DFT results

At the PBEsol level, Ti2CrN3 (P-3m1) (+2.25% shear strain between [1-100] and [0001]) shows a net magnetization of 0.3 Bohr magnetons per atom.

At the PBEsol level, Mn4NiZn5 (Cmmm) (+3% biaxial strain in the (001) plane) shows a net magnetization of 1.1 Bohr magnetons per atom.